Simulation summary

* fluorite CoSi2 Σ11 (113)[1-10] symmetric tilt boundary with Mo replacing Co, 1.07 solutes per nm² of boundary: PBEsol + Landauer transport (remark: the same calculation in r2SCAN missed its lab check on pure metals' clean boundaries; may not be converged) specific resistance added to the clean boundary's -0.12 fΩ m², specific resistance 1.75 fΩ m², mean electron reflection probability 58.7 %, Landauer conductance per area 0.3347 ×10¹⁵ S/m²
* the gas-phase dissociative electron attachment e⁻ + ZnCl(OAc) → ZnCl⁻ + OAc: PBE0-D3(BJ)//ωB97X-D3(BJ) (remark: not checked against measurements) thermochemical threshold energy at 0 K 2.07 eV
* otherwise H-terminated Si(001)-(2×1) with rebonded SB steps, reaction Si2H6(g) → Si2H5* + H* (dissociative adsorption) at two neighbouring rebonded atoms at a step's foot (bare Si and bare Si), A = 4.73 nm² per surface cell: r2SCAN+rVV10 zero-point correction to the activation barrier (from the adsorbed state) -0.05 eV, zero-point correction to the transition-state energy (relative to the separated reactants) -0.03 eV, zero-point correction to the adsorption energy before reaction 0.01 eV, zero-point correction to the reaction energy (from the separated reactants to the product) 0.05 eV
* monoclinic HfO2 [P21/c, #14], H(O), 3-fold O site, q = -1, relaxed with H off-center, no phonon–carrier scattering, defect density 1e20 cm⁻³: HSE06 (partly with r2SCAN force constants) + T-matrix and Boltzmann transport (remark: the same calculation in r2SCAN missed its lab check on dopants that give free carriers; the defect's scattering is probably a little low; the change in the bonds probably reaches beyond the atoms calculated; the host's anharmonic force constants fit less well than usual; rough, as an atom is too loosely held to be harmonic) mean phonon-defect scattering rate (1.5 THz) 11 ns⁻¹, mean phonon-defect scattering rate (2 THz) 77 ns⁻¹, mean phonon-defect scattering rate (3 THz) 87 ns⁻¹, mean phonon-defect scattering rate (4 THz) 74 ns⁻¹, mean phonon-defect scattering rate (6 THz) 75 ns⁻¹, mean phonon-defect scattering rate (8 THz) 92 ns⁻¹